Computed values

Q: What does transition-state theory on optB88-vdW//r²SCAN+rVV10 give for triethylaluminium adsorbed on a full inhibitor layer of (dimethylamino)trimethylsilane (bound by SiMe3(NMe2) → SiC5H14N* + ½ H2; 2.0 per nm²) on clean Mo(110) surface (1.54 nm² periodic slab, gas held at 10 Pa) (remark: not checked against measurements; the inhibitors move aside, over an unknown barrier; with estimated vibrations)?
A: The log10 θ$_{eq}$ of the intact molecule at 250 °C, neglecting reactions is -4.8.

Q: What does r²SCAN+rVV10 give for the reaction N-H* + Hf(NMe2)4 → N-Hf(NMe2)3* + HNMe2 (first ligand exchange) on NH$_2$/H-terminated GaN(10-10), with one NH$_2$ per surface Ga and one H per surface N (surface cell area 0.99 nm²)?
A: The Bader partial charge of the reacting hydrogen atom at the transition state is 0.46 e and the Bader partial charge of the reacting hafnium atom at the transition state is 2.52 e.

Task: estimate the DFT (r2SCAN) result for the O self-interstitial ($\mathrm{O_{i}}$) in monoclinic HfO$_2$ (spin magnetic moments of 1 and 0 μB in charge states -1 and -2, respectively) (remark: one charge is never the lowest (negative U); from an extrapolated curve; such barriers missed their lab check, and real ones can be far lower).
Answer: ΔE$_b$ for electron capture, q = -1 (classical, from potential energy curves along the configuration coordinate) 0.27 eV and nonradiative electron capture barrier in the Marcus approximation, charge state -1 before capture 0.45 eV

Q: What does DFT (r2SCAN) give for a Zn atom (bonded to 4 O at 1.95 to 2.02 Å) in amorphous indium zinc oxide with an atomic In:Zn ratio of 1:3 (no defects, quench #3) (remark: such values missed their lab check; a learned potential made the glass)?
A: The ⁶⁷Zn quadrupolar coupling constant C_Q is -13.3 MHz and the EFG asymmetry parameter η is 0.86.

Q: What does ωB97M-V//ωB97X-D3(BJ) give for the reactant complex of the gas-phase reaction Mo(cyclo[CH2CHCHCHCHCHCH])(CO)2 + C6H5OH → MoH(cyclo[CH2CHCHCHCHCHCH])(OC6H5)(CO)2 (singlet; second reactant: a molecular model of a phenolic hydroxyl; surface modeled: an oxidised carbon mask, or a resist) (remark: not checked against measurements)?
A: The 298 K enthalpy referenced to the isolated reactants is -79.0 kJ mol⁻¹.

Task: estimate the DFT (r2SCAN) result for an In atom (neighbours O at 2.05, 2.11, 2.16, 2.20, 2.23 and 2.37 Å; nearest metal Zn at 2.97 Å) in a-InGaZnO$_4$ (low density, 5.53 g/cc) (no defects, quench #7) (remark: not checked against measurements; a learned potential made the glass).
Answer: initial-state contribution to the In 1s binding energy shift from the average over In atoms in the defect-free film -0.09 eV

Task: estimate the hybrid DFT (HSE06) result for an O vacancy paired with F on the O site ($\mathrm{V_{O}}$–$\mathrm{F_{O}}$) in alpha-Al$_2$O$_3$ (charge 0, spin 1/2, about C1 symmetry, nucleus: F with 3 Al at 1.77 to 2.07 Å, part of the defect, 2.53 Å from the atom with the most spin).
Answer: net unpaired spin inside the atomic Voronoi polyhedron 0.087 electrons, s-projected spin magnetization within the atom's PAW sphere 0.011 electrons and spin-up minus spin-down p occupation in the atom's PAW sphere 0.029 electrons

Q: What does HSE06 ΔSCF on r²SCAN+rVV10 geometries give for an N atom (bonded to 2 H and C, and to Si of the surface; donating an H bond to N) of intact adsorbed BuNH2 on amorphous Si$_3$N$_4$ (NH$_2$: 4.3 nm⁻², NH: 4.3 nm⁻²) (θ = 0.86 nm⁻²) (remark: its lab check passed, but had no case like this; one small patch, and a learned potential made the glass; the surface is metastable, as it has a lower form; a bond of the surface opens)?
A: The BE(N 1s) relative to E$_{vac}$ of the surface prior to adsorption (single-line experimental calibration) is 405.53 eV and the ΔBE(N 1s) vs. the substrate peak is 4.46 eV.

Task: estimate the r²SCAN + T-matrix and Boltzmann transport result for substitutional Se ($\mathrm{Se_{C}}$) in diamond (C) (1E20 defects/cc, defect charge +2, free-carrier scattering off) (remark: this method missed its lab check on dopants that give free carriers).
Answer: mean phonon relaxation rate due to defect scattering at 4 THz 2.0 ns⁻¹, mean phonon relaxation rate due to defect scattering at 6 THz 20 ns⁻¹, mean phonon relaxation rate due to defect scattering at 8 THz 290 ns⁻¹, mean phonon relaxation rate due to defect scattering at 12 THz 140 ns⁻¹, mean phonon relaxation rate due to defect scattering at 16 THz 85 ns⁻¹ and mean phonon relaxation rate due to defect scattering at 24 THz 89 ns⁻¹

Q: What does HSE06 on r²SCAN geometries give for an O atom (bonded to 1 In, 1 Ga and 2 Zn; 2.37 Å from the defect) at an O vacancy (charge 0; the missing O was bonded to 3 In and 1 Zn; nearest metals Zn at 1.6 Å, In at 1.9 Å, In at 2.5 Å, In at 2.9 Å and In at 3.1 Å) in amorphous In-Ga-Zn oxide (In:Ga:Zn = 3:1:2) (remark: such values missed their lab check; a learned potential made the glass; it may ionize in a larger cell)?
A: The ¹⁷O quadrupolar coupling constant C_Q is 2.67 MHz.

Q: What does HSE06-D3(BJ)//r²SCAN+rVV10 give for the reaction O-SiH2(NHtBu)* + H2O + H2O → O-SiH2(OH)* + tBuNH2 + H2O (co-reactant's ligand exchange; following O-H* + SiH2(NHtBu)2 → O-SiH2(NHtBu)* + tBuNH2; the grafted Si is bonded to one O of the surface) on α-cristobalite SiO$_2$(101) surface with a single-silanol density of 4.9 nm⁻² (surface cell area 1.63 nm²) (remark: not checked against measurements)?
A: The ΔE$_{coads}$, both molecules before reaction, negative means bound is -1.20 eV, the reaction energy from separated reactants to separated products is -0.09 eV, the energy of the separated products relative to the separated reactants, at the best site found is -0.27 eV, the energy change from separated reactants to products still adsorbed on the surface is -1.26 eV and the total desorption energy for the two gaseous byproducts is 1.17 eV.

Q: What does r²SCAN+rVV10 give for the reaction Si-O + NH3 → Si-NH2 + H-O of one molecule with one Si-O bond in amorphous Al2SiO5 (at one 1.61 Å bond picked for a low transition state, with the attacked Si bonded to 4 O, and the leaving O to 1 Si and 1 Al at an angle of 122° to the bond, at the transition state) (remark: a learned potential made the glass; other bonds change too; the attacked bond doesn't fully break)?
A: The separation between the Si under attack and the departing O is 1.70 Å, the interatomic distance from the attacked Si center to the N of the reacting molecule is 2.50 Å, the distance between the N of the molecule and the transferred H is 1.85 Å and the distance of the transferred hydrogen atom from the leaving oxygen atom is 0.99 Å.

Q: What does HSE06 on r²SCAN geometries give for Al migration by the vacancy mechanism in Mo2N [I41/amd] (on Mo's site, paired with a vacancy of Mo) (remark: not checked against measurements; the host's order may not be its lowest; the perfect host can distort, which makes this less sure; activation energies built on it missed their lab check)?
A: The upper limit on the migration energy for diffusion in all three dimensions is 3.03 eV.

Task: estimate the PBEsol + dilute-defect thermodynamics result for Al on Ca's site in Al4Ca [I4/mmm] (remark: not checked against measurements).
Answer: E$_f$,eff (low T, stoichiometric composition) 0.43 eV

Q: What does a mean-field microkinetic model on r²SCAN+rVV10//rev-vdW-DF2 (worse than guessing on published processes) give for thermal ALD of NiSi on Ni/Si-terminated NiSi(111) using Ni(PF$_3$)$_4$ and then SiH$_3$Cl (doses: 10 Pa for 2 s then 100 Pa for 10 s, with 5 s purges) (remark: this model missed its lab check; no growth of NiSi; that may be false, as this functional puts deposition too far uphill)?
A: The net Ni GPC at 200 °C is 0.00 atoms/nm², the net Si GPC at 200 °C is 0.00 atoms/nm², the net Ni GPC at 400 °C is 0.00 atoms/nm² and the net Si GPC at 400 °C is 0.00 atoms/nm².

Q: What does HSE06 on r²SCAN geometries give for an In atom (neighbours O at 2.15, 2.16, 2.17, 2.30 and 2.31 Å; H at 1.85 Å; nearest metal Ga at 3.12 Å; 1.85 Å from the defect) at an O vacancy holding two H (charge 0; as two H on metals; the missing O was bonded to 4 In; nearest metals In at 2.1 Å, In at 2.2 Å, In at 2.6 Å, In at 2.6 Å and In at 3.3 Å) in amorphous oxide with a metal composition of In:Ga:Zn = 4:2:3 (remark: such values missed their lab check, which had only other elements; a learned potential made the glass; the sign means little, as η is near 1)?
A: The ¹¹⁵In nuclear quadrupole coupling constant (C_Q) is -233 MHz and the EFG asymmetry parameter η is 0.96.

Task: estimate the r²SCAN+rVV10 result for tetragonal (P42/nmc) Hf0.5Zr0.5O2 with Se on 3.12% of the anion sites (stress-free, Hf$_{16}$Zr$_{16}$O$_{62}$Se$_2$ SQS supercell, one configuration) (remark: the tetragonal cell is distorted, and is tetragonal only on average).
Answer: mean Bader charge on Hf atoms 2.70 e, mean Bader charge on Zr atoms 2.67 e, mean Bader charge on O atoms -1.35 e and mean Bader charge on Se atoms -1.05 e

Q: What does scalar-relativistic PBE0 give for the O + Xe system (two neutral atoms in free space) (lowest-lying state found, measured from the free-atom dissociation limit) (remark: not checked against measurements)?
A: The V(r = 1.1 Å) is 43.18 eV, the V(r = 1.2 Å) is 25.13 eV, the V(r = 1.3 Å) is 14.25 eV, the V(r = 1.4 Å) is 7.821 eV, the V(r = 1.5 Å) is 4.115 eV and the V(r = 1.6 Å) is 2.068 eV.

Q: What does HSE06 on r²SCAN geometries give for InGaZnO4 (R3m) with Sb on 11.1% of the Zn sites (1.4×10²¹ cm⁻³) (crystal with Ga and Zn in separate layers, periodic array of neutral dopants, at the undoped r2SCAN lattice, no spin-orbit coupling) (remark: not checked against measurements)?
A: The energy shift of the top of the valence band on doping, with the cores of the host atoms lined up is -0.150 eV, the band-unfolding weight of the VBM state is 73 %, the percentage contribution of antimony to the valence band maximum (VBM) is 0.2 %, the CBM shift upon doping, with host-core alignment is 0.336 eV, the CBM spectral weight is 66 % and the projection of the CBM state onto Sb is 11 %.

Task: estimate the hybrid DFT (HSE06) result for Cu on the In site ($\mathrm{Cu_{In}}$) in AlIn$_3$As$_4$ [P-43m] (chemically ordered alloy, elemental reservoirs (Δμ$_i$ = 0 for all species)) (remark: not checked against measurements).
Answer: midgap formation energy 1.97 eV, q minimizing the formation energy E$_f$(q) at E$_F$ = E$_g$/2 above the VBM -1 e, defect formation energy at the valence band maximum (q = -1) 2.49 eV and defect formation energy at the valence band maximum (q = -2) 3.16 eV

Task: estimate the r²SCAN+rVV10 result for the reaction BuSH → SBu* + H* (by S-H scission, on the surface's metal atoms; BuSH = butanethiol) on W(110) with a (2×1) overlayer of 0.5 ML O in threefold hollow sites (1.13 nm² surface unit cell) (remark: not checked against measurements).
Answer: ΔE$_{rxn}$ (separated reactants → adsorbed products, surface annealed) -2.71 eV

Task: estimate the r²SCAN + Landauer transport result for the Σ3 (331)/(5 5 11)[1-10] asymmetric tilt grain boundary in fcc Cu (remark: this method missed its lab check).
Answer: specific resistance (resistance × area) 0.0954 fΩ m², average electron reflection coefficient, incident from the (331) grain 10.9 %, average electron reflection coefficient, incident from the (5 5 11) grain 8.74 % and specific Landauer conductance (per unit area) 1.032 ×10¹⁵ S/m²

Task: estimate the rev-vdW-DF2 result for Al(acac)(CH3)2 adsorbed on Al/Co-terminated CoAl(110) (acac: acetylacetonate).
Answer: length of the longest Al-C bond within the adsorbed species 2.49 Å, internal C-H bond length of the adsorbate 1.23 Å, d$_{max}$(C-C) within the adsorbate 1.52 Å, length of the longest Al-O bond within the adsorbed species 1.88 Å and length of the longest C-O bond within the adsorbed species 1.46 Å

Task: estimate the ωB97X-D3(BJ) result for the vapor-phase conversion of MoI$_4$ and Al(CH$_3$)$_3$ into Mo(CH$_3$)I$_3$ and Al(CH$_3$)$_2$I by exchange of ligands.
Answer: r_Mo–C (new bond in product 1) 2.05 Å, MBO of the newly formed Mo–C bond in product 1 1.16, first product's Hirshfeld charge on molybdenum 0.43 e, Al-I distance (new bond, second product) 2.47 Å, Al–I Mayer bond order in the second product (new bond) 1.13 and q$_{Hirshfeld}$(Al) in product 2 0.53 e

Task: estimate the r²SCAN+rVV10 result for lanthanum and tantalum co-doped tetragonal-phase Hf$_{0.5}$Zr$_{0.5}$O$_2$ (P42/nmc), at 6.25% and 6.25% of cation sites, respectively (stress-free, Hf$_{14}$Zr$_{14}$La$_2$Ta$_2$O$_{64}$ SQS supercell, one configuration) (remark: this method missed its lab check).
Answer: energy above the polar orthorhombic phase (Pca2_1) 25.6 meV per formula unit

Q: What does ωB97M-V//ωB97X-D3(BJ) give for the gas-phase dissociation Si(SiMe3)F3⁺ → SiF3⁺ + SiMe3 (remark: not checked against measurements)?
A: The dissociation energy D_0 is 3.38 eV.

Task: estimate the PBEsol ΔSCF on r²SCAN geometries result for Al on Hf's site next to Al on Hf's site in HfZrO4 [Pc] (polar orthorhombic phase, Hf and Zr in alternate (001) planes, charge -2, atom: Al with 6 O at 1.89 to 2.17 Å, part of the defect) (remark: such values missed their lab check, which had only other elements).
Answer: Al 2p binding energy minus that of aluminum substituting for hafnium in charge state -1 -0.27 eV

Q: What does CCSD(T)//PBE0-D3(BJ) give for the gas-phase reaction GeH3(hmds) → GeH2 + SiMe3(NHSiMe3) (hmds: bis(trimethylsilyl)amido) (remark: not checked against measurements)?
A: The heat of reaction at 298 K (ΔH, negative if exothermic) is 157.5 kJ mol⁻¹.

Q: What does RPBE give for a single Cu adatom on the Ru_0.75Al_0.25 top layer of Ru(0001) (remark: the same calculation in r2SCAN+rVV10 missed its lab check on metal adatoms; the added element's arrangement is assumed)?
A: The E$_{ads}$ (vs. isolated atom, negative = bound) is -2.749 eV.

Task: estimate the HSE06 on r²SCAN geometries result for the deformation-type intrinsic stacking fault (I2) on (0001) in CdS [P6$_3$mc] (3% out-of-plane tensile strain, with work against the resulting constant stress counted in the energy, periodic array with 49 Å spacing) (remark: not checked against measurements).
Answer: calculated narrowing of the energy gap E$_g$ 0.015 eV, ΔE$_{VBM}$ (E$_{VBM}$ minus that of the perfect crystal) 0.004 eV, conduction band minimum relative to that of the pristine bulk -0.011 eV and calculated band gap of the perfect crystal 2.052 eV

Task: estimate the r²SCAN+rVV10 result for Ru(EtCp)2 adsorbed on fluorinated wurtzite ZnO(10-10), with 11.9 F per nm² (molecularly adsorbed at 0.50 per nm²) (remark: not checked against measurements; the surface is metastable, as it has a lower form; a bond of the surface opens).
Answer: binding energy to the surface (negative if bound) -1.72 eV

Task: estimate the DD-PBE0 + transition-state theory with r²SCAN prefactors result for V_O defect in amorphous In-Ga oxide, In/Ga = 2/1 (180-atom supercell, sample 1) (remark: a learned potential made the glass; not checked against measurements).
Answer: E$_a$ of defect diffusion in charge state +2, 100–400 °C 1.25 eV and log10 of the diffusion pre-exponential factor D$_0$ in cm²/s, charge state +2, 100 to 400 °C -0.7